{"formula": "amorphous SiO2 with 4.1 OH per nm²", "case": "etch step (*O)3Si(OH) + HF(g) + NH3(g) → (*O)2SiF(OH) + *OH + NH3(g) (HF breaking the Si-O back bond, with NH3 as the proton's relay), at a site where one Si atom starts bonded to O at 1.60, O at 1.63, O at 1.64, O at 1.64 Å, 1.45 nm² cell", "xc": "RPBE//r2SCAN+rVV10", "remark": "r2SCAN+rVV10 missed its lab check on barriers; a better way to the gas may need less; a higher saddle may lie on the way; one patch of a glass that a learned potential made; one site of one small amorphous model; the saddle covers only a later part of the step; the surface is metastable, as it has a lower form", "overall activation energy with desorption included, taken as the largest climb from any state to a later one [eV]": 1.28}